DFT results

a tunnelling model on r2SCAN (VASP, relaxed) gives the amorphous Ti0.50(Si,Ge)0.50 contact to Si0.5Ge0.5 with As substituted for Ge at film site 24 (neighbours: 7 Ti, wide sample 6) a log base 10 of the area-specific contact resistance in Ω cm² of -8.86.
r2SCAN (our DFT code, relaxing) predicts that the Σ19(331) GB of Cu with C_i (site 1) + S_Cu (loose site) has a segregation energy normalised per defect of -0.51 eV, a specific grain-boundary energy of -0.254 J m⁻², an excess volume of 2.13 Å and a specific resistance γ_R of 0.9894 fΩ m².
PET-MAD (a learned potential, unrelaxed) predicts that P for Si in plane 3 (site 1, with 4 Si as neighbours) at a contact of amorphous Ti0.33Si0.67 on Si, sample 3 has an E_seg (bulk → site) of -0.149 eV.
OrbMol (a learned potential, on PBE0 structures) predicts that the insertion of SiHF into H3C-SiH3 has an activation barrier for insertion of 72.06 kJ mol⁻¹, a ΔE of reaction of -181.13 kJ mol⁻¹ and a singlet–triplet gap of the inserting species of 179.26 kJ mol⁻¹.